DFT results

| Compound | Symmetry | System | Method | Remark | Result |
|---|---|---|---|---|---|
| HfAuF6 | R-3 | - | r²SCAN | doubtful: a missing or small moment may come from starting with too little spin, or none | average DOS within approximately ±0.2 eV of the Fermi level 0.995 states/eV per atom |
| HfCo2P2 | I4/mmm | - | GGA-PBEsol | - | average DOS within approximately ±0.2 eV of the Fermi level 0.490 states/eV per atom; DOS spin polarization near EF -9.10 %; maximum atom-resolved spin moment 0.454 μ_B; spin-orbit-induced magnetic anisotropy energy (positive for an easy axis) 0.030 meV/atom; E_MCA/V (easy axis positive) 0.397 MJ/m³; orbital magnetic moment μL of the most magnetic species 0.021 μ_B |
| Co4FeZr | F-43m | (001) plane strained biaxially by -2.4% | r²SCAN | - | average DOS within approximately ±0.2 eV of the Fermi level 0.755 states/eV per atom; DOS spin polarization near EF -46.09 %; maximum atom-resolved spin moment 3.095 μ_B; orbital magnetic moment μL of the most magnetic species 0.070 μ_B; elastic strain energy 9.000 meV/atom; direction-averaged in-plane stress σip (positive for tension) -4.904 GPa |
| TiTaCa2O6 | R3 | at the lattice parameters of Ca2TaPbO6 | GGA-PBEsol | doubtful: the average over energy may be far from the value at the Fermi level itself, and can even change the other way | average DOS within approximately ±0.2 eV of the Fermi level 0.396 states/eV per atom |
| ordered Sr0.25Ca0.75Cu | P3m1 | under uniaxial strain of +2% in the [1-100] direction | DFT-LDA | - | average DOS within approximately ±0.2 eV of the Fermi level 0.527 states/eV per atom |
| In2AuNi2 | P3m1 | under 4 GPa pressure | r²SCAN | - | average DOS within approximately ±0.2 eV of the Fermi level 0.486 states/eV per atom |
| Mg6SnAl | P4/mmm | on the lattice of Mg6GaAl | HSEsol | - | average DOS within approximately ±0.2 eV of the Fermi level 0.338 states/eV per atom |
| Al2InNi4Y | R-3m | - | optB88-vdW | - | average DOS within approximately ±0.2 eV of the Fermi level 0.582 states/eV per atom |
| SnTiS2Se2 | Cm | uniaxial ε_[010] = -2.4%, ε⊥ = 0 | rVV10 | - | average DOS within approximately ±0.2 eV of the Fermi level 0.205 states/eV per atom; elastic strain energy 4.725 meV/atom; uniaxial stress (tension positive) -2.718 GPa |
| Sn2CoCu3Ag2 | Pm | - | r²SCAN | - | average DOS within approximately ±0.2 eV of the Fermi level 0.486 states/eV per atom |
| Hf5Se4 | I4/m | - | HSE | - | average DOS within approximately ±0.2 eV of the Fermi level 0.307 states/eV per atom |
| LaFe2Si | P63/mmc | - | GGA-PBEsol | - | average DOS within approximately ±0.2 eV of the Fermi level 0.630 states/eV per atom; DOS spin polarization near EF 8.03 %; polycrystalline shear modulus in the Voigt-Reuss-Hill approximation 46.96 GPa; Young's modulus (Voigt–Reuss–Hill average) 123.7 GPa; elastic constant C11 247.4 GPa; elastic constant C12 103.8 GPa |